a search for surface states (r²SCAN) predicts that SrSi4O9 (space group C2) has a theoretical extent of occupied surface states into the band gap of 0.15 eV.